Calculated properties

monoclinic Li2Mg2TlGaO6 [C2], under biaxial strain of +0.75% in the (001) plane by DFT (r2SCAN) → maximum distance from Li to its first-shell neighbors 2.349 Å, strain perpendicular to the (001) plane -0.339 %
rhombohedral Cd2Fe3Si [R-3m], under biaxial strain of +1.6% in the (0001) plane by DFT (PBEsol) (remark: without LO-TO splitting) → highest phonon wavenumber at q = 0 (without LO–TO splitting) 414 cm^-1
A15 Mo3Ge by vdW-DF2 → DOS within ~0.4 eV of E_F 0.512 states/eV per atom
tetragonal Y2LiSb4 [P-4m2] by DFT (PBEsol) → electrical resistivity at 300 K 21.5 μΩ·cm
tetragonal MgLi2SnS4 [I-42m] by MACE-MPA-0 (machine-learned potential) → E_form -1.05 eV per atom
tetragonal MgB2GeN4 [I-42m], under uniaxial strain of +2.4% in the [100] direction, other dimensions fixed by GW (G₀W₀@HSE06) → calculated E_g^dir 4.753 eV
rhombohedral Pb6ZnSTe6 [R3m] by DFT (r2SCAN) (remark: doubtful: the cells may differ in a second way, such as a distortion that only some of them made, so their differences needn't come from the stated change) → lowest ω_opt(Γ) (< 0 if imaginary) -30.79 cm^-1
hexagonal ZrNbSiC [P-6m2] by PET-MAD-S 1.6 (machine-learned potential) → compression modulus 177 GPa
rhombohedral TlAsF6 [R-3] by DFT (r2SCAN) (remark: doubtful: two programs disagree under PBEsol) → average distance from each atom to its closest neighbor 1.897 Å, minimum first-shell coordination distance d_min of As 1.743 Å, maximum distance from As to its first-shell neighbors 1.743 Å
rhombohedral ZrTe2 [R-3m], pressure: 1.5 GPa by SCAN+rVV10 → average volume per atom 30.4 Å³/atom
rhombohedral Na2SnGeCl6 [R3], uniaxial strain ∥ [1-100]: -1% by DFT (r2SCAN) → D_calc 2.478 g/cm3, average distance from each atom to its closest neighbor 2.530 Å, minimum first-shell coordination distance d_min of Sn 2.568 Å, maximum distance from Sn to its first-shell neighbors 2.570 Å, mean transverse normal strain 0.366 %
monoclinic AgIn2Ga [Cm] by DFT (PBEsol) → average volume per atom 21.1 Å³/atom